Calculated properties

| compound | space group | case | method | remark | result |
|---|---|---|---|---|---|
| Al2 Pt1 | No. 225 | fluorite structure, [100] tension at a constant hydrostatic pressure of 4 GPa, other stress components relaxed, stress and strain relative to the hydrostatic state | DFT (r2SCAN) | - | ρv² of the slowest elastic wave at 7.5% elongation 4.3 GPa |
| As1 B1 | No. 216 | constant hydrostatic P = 4 GPa, tension ∥ [100], other σij relaxed, σ and ε referenced to the state under P alone | DFT (r2SCAN) | - | ρv² of the slowest elastic wave at 27.5% elongation 7.2 GPa |
| B2 Zr1 | No. 191 | AlB2-type, uniaxial tension along [10-10], other stress components relaxed | DFT (r2SCAN) | - | ρv² of the slowest elastic wave at 8.8% elongation 47.7 GPa |
| Co | No. 225 | stretched along [111], otherwise unconstrained | DFT-PBEsol | past the first instability in PBEsol | ρv² of the slowest elastic wave at 12.5% elongation 26.0 GPa; ρv² of the slowest elastic wave at 20% elongation -0.3 GPa |
| Al3 Ta1 | No. 139 | D0₂₂ structure, uniaxial strain normal to (001), lateral dimensions fixed | DFT (r2SCAN) | past the first instability in r2SCAN | ρv² of the slowest elastic wave at 18% elongation 26.6 GPa; ρv² of the slowest elastic wave at 21% elongation 3.5 GPa |
| Ba1 O3 Zr1 | No. 221 | cubic perovskite, ideal tensile test along [100], cell free to relax under zero stress in the other components | DFT (r2SCAN) | past the first instability in r2SCAN | ρv² of the slowest elastic wave at 5% elongation 81.7 GPa; ρv² of the slowest elastic wave at 10% elongation 56.9 GPa; ρv² of the slowest elastic wave at 17.5% elongation 20.3 GPa |
| BaF2 | Fm-3m | fluorite-type structure, in tension along [110], other stresses relaxed | DFT (r2SCAN) | past the first instability in r2SCAN | ρv² of the slowest elastic wave at 17.5% elongation 3.9 GPa; ρv² of the slowest elastic wave at 20% elongation -2.1 GPa |